Computed values

Q: What does r²SCAN give for rhombohedral GaAl3BAs5 (R3m)?
A: The a is 3.901 Å, the length of lattice vector c is 48.00 Å, the crystallographic density Dx is 4.222 g/cm3 and the mean NN distance is 2.338 Å.